[PBEsol] LuS2Tl [R-3m, #166], uniaxially strained by +2% along [0001]: energy relative to the unstrained cell = 2.251 meV/atom, uniaxial stress, positive in tension = 1.613 GPa
[PET-MAD-S 1.6 (machine-learned potential)] trigonal Bi2Pt [P31m, #157], (0001) biaxial strain, ε = -1.2%: energy relative to the unstrained cell = 1.858 meV/atom, mean in-plane stress, positive in tension = -0.946 GPa
[SevenNet-0 (machine-learned potential)] Hg2Pb2SeTe3 [Cm, #8], +2.4% [010] uniaxial strain, lateral dimensions fixed: energy relative to the unstrained cell = 2.490 meV/atom, uniaxial stress, positive in tension = 0.910 GPa
[MACE-MPA-0 (machine-learned potential)] B2CoFe3 [Fmm2, #42], +2.4% [010] uniaxial strain, lateral dimensions fixed: energy relative to the unstrained cell = 6.571 meV/atom, uniaxial stress, positive in tension = 9.547 GPa
[PET-MAD-S 1.6 (machine-learned potential)] farringtonite (Mg3O8P2), +3% [100]/[010] shear strain: energy relative to the unstrained cell = 1.274 meV/atom, shear stress = 1.212 GPa
[SevenNet-0 (machine-learned potential)] HfO6Sr2Ti [Amm2, #38], (001) biaxial strain, ε = -2%: energy relative to the unstrained cell = 10.37 meV/atom, mean in-plane stress, positive in tension = -6.345 GPa
[GFN1-xTB (tight binding)] Mo4S6SeTe, two-dimensional (2D) nanosheet, in-plane εxx = εyy = +1.5%: energy relative to the unstrained cell = 4.132 meV/atom, mean in-plane stress, positive in tension = 1.372 N/m
[Stillinger-Weber (force field)] ordered W0.5Mo0.5S2, two-dimensional (2D) nanosheet, in-plane εxx = εyy = +1%: energy relative to the unstrained cell = 2.500 meV/atom, mean in-plane stress, positive in tension = 1.383 N/m
[MACE-MPA-0 (machine-learned potential)] Cr3FeO6 [R3, #146], (0001) biaxial strain, ε = -2%: energy relative to the unstrained cell = 6.423 meV/atom, mean in-plane stress, positive in tension = -5.640 GPa
[MACE-MPA-0 (machine-learned potential)] C5Hf4W [R-3m, #166], (0001) biaxial strain, ε = -1%: energy relative to the unstrained cell = 4.652 meV/atom, mean in-plane stress, positive in tension = -6.243 GPa
[PBE] Rb2PdTe2 [Immm], +1.5% biaxial strain in the (001) plane: energy relative to the unstrained cell = 2.746 meV/atom, mean in-plane stress, positive in tension = 0.774 GPa
[MACE-MPA-0 (machine-learned potential)] AlGaO3 [R3m, #160], (11-20) biaxial strain, ε = +0.8%: energy relative to the unstrained cell = 1.230 meV/atom, mean in-plane stress, positive in tension = 2.502 GPa
[PET-MAD-S 1.6 (machine-learned potential)] rutile (O2Ti), +3% [001]/[100] shear strain: energy relative to the unstrained cell = 3.585 meV/atom, shear stress = 3.657 GPa
[PBE] 2H-Au, (11-20) biaxial strain, ε = -0.5%: energy relative to the unstrained cell = -0.409 meV/atom, mean in-plane stress, positive in tension = 0.114 GPa
[PBE+D3] Bi3SbTe6 [R3m], -2.4% biaxial strain in the (0001) plane, other dimensions held: energy relative to the unstrained cell = 12.34 meV/atom, mean in-plane stress, positive in tension = -2.522 GPa
[bond-order (force field)] ordered CdSe0.5Te0.5 [P-4m2, #115], (001) biaxial strain, ε = -2.4%: energy relative to the unstrained cell = 5.705 meV/atom, mean in-plane stress, positive in tension = -1.304 GPa
[PBE] In3O6Sc [R3, #146], (0001) biaxial strain, ε = -0.75%: energy relative to the unstrained cell = 1.407 meV/atom, mean in-plane stress, positive in tension = -2.272 GPa
[LDA] In4AlP2Sb3 [Imm2], +1% biaxial strain in the (001) plane: energy relative to the unstrained cell = 1.327 meV/atom, mean in-plane stress, positive in tension = 0.727 GPa
[MACE-MPA-0 (machine-learned potential)] HfO8TiV2 [P2, #3], +1.6% (001) biaxial strain, out-of-plane dimension fixed: energy relative to the unstrained cell = 6.636 meV/atom, mean in-plane stress, positive in tension = 5.208 GPa
[MACE-MPA-0 (machine-learned potential)] Ge2PdPt5Si [Amm2, #38], (001) biaxial strain, ε = +0.8%: energy relative to the unstrained cell = 0.788 meV/atom, mean in-plane stress, positive in tension = 1.018 GPa
[PET-OMat-S (machine-learned potential)] GeSb2SeTe3, two-dimensional (2D) nanosheet, in-plane εxx = εyy = +2.4%: energy relative to the unstrained cell = 5.786 meV/atom, mean in-plane stress, positive in tension = 1.639 N/m
[PBE+D3(BJ)] ordered Sb2Se1.5Te1.5 [P-1, #2], +2% (001) biaxial strain, out-of-plane dimension fixed (remark: doubtful: it relaxed to a cell whose proportions differ from the given one's by over 8%): energy relative to the unstrained cell = 6.956 meV/atom, mean in-plane stress, positive in tension = 1.893 GPa
[PET-MAD-S 1.6 (machine-learned potential)] Ru2TaTi [P4/mmm, #123], (110) biaxial strain, ε = -2%: energy relative to the unstrained cell = 12.21 meV/atom, mean in-plane stress, positive in tension = -6.638 GPa
[PBEsol] ordered Sc0.5Ga0.5N [R-3m, #166], (0001) biaxial strain, ε = -1%: energy relative to the unstrained cell = 3.389 meV/atom, mean in-plane stress, positive in tension = -5.383 GPa
[MACE-MPA-0 (machine-learned potential)] HfMoN2 [P-6m2], +3% shear strain between [11-20] and [1-100]: energy relative to the unstrained cell = -2.717 meV/atom, shear stress = -1.065 GPa
[rev-vdW-DF2] H [I4/mmm], +2.4% uniaxial strain along [001]: energy relative to the unstrained cell = 0.007 meV/atom, uniaxial stress, positive in tension = -0.021 GPa
[PET-MAD-S 1.6 (machine-learned potential)] Al2Ga3In3N8 [Cm, #8], (100) biaxial strain, ε = -3%: energy relative to the unstrained cell = 26.82 meV/atom, mean in-plane stress, positive in tension = -11.93 GPa
[optB88-vdW] Cl6Cs2InNa [Fm-3m, #225], (001) biaxial strain, ε = -1.6%: energy relative to the unstrained cell = 2.662 meV/atom, mean in-plane stress, positive in tension = -0.950 GPa
[PET-OMat-S (machine-learned potential)] As2MoNb [P-6m2, #187], +2.4% [1-100]/[11-20] shear strain: energy relative to the unstrained cell = 1.924 meV/atom, shear stress = 1.561 GPa
[PET-OMAD-S (machine-learned potential)] NbO5V [Cm, #8], +3% (001) biaxial strain, out-of-plane dimension fixed: energy relative to the unstrained cell = 26.04 meV/atom, mean in-plane stress, positive in tension = 9.916 GPa
[SevenNet-l3i5 (machine-learned potential)] As2Ga2In3Sb3 [Cm, #8], uniaxially strained by -1.5% along [100]: energy relative to the unstrained cell = 1.136 meV/atom, uniaxial stress, positive in tension = -0.778 GPa
[PET-OMat-S (machine-learned potential)] Ti [Fm-3m], -1.5% biaxial strain in the (110) plane: energy relative to the unstrained cell = 3.806 meV/atom, mean in-plane stress, positive in tension = -2.601 GPa